compound  symmetry  functional  result
cubic Ag3HfS4 (silver hafnium sulfide)  P-43m, cubic  r2SCAN+rVV10  theoretical energy gap including spin-orbit interaction 0.00 eV
trigonal NaBaAgH4 (sodium barium silver hydride)  P3m1, trigonal  r²SCAN  number of electrons in occupied 5p states per Ba atom 6.0; centroid of the occupied Ba 5p PDOS (E_VBM = 0) -12.74 eV; number of electrons in occupied 4d states per Ag atom 9.8; centroid of the occupied Ag 4d PDOS (E_VBM = 0) -3.69 eV; number of electrons in occupied 1s states per H atom 1.5; centroid of the occupied H 1s PDOS (E_VBM = 0) -2.56 eV
Li2IrIn  F-43m  r²SCAN  bulk modulus 91 GPa
hexagonal SnTa3S6 (tin tantalum sulfide)  P63/mcm, hexagonal  r²SCAN  L* (CIELAB colour) 65; CIELAB a* 3; color parameter b* -1; colour coordinate C* (CIELAB) 4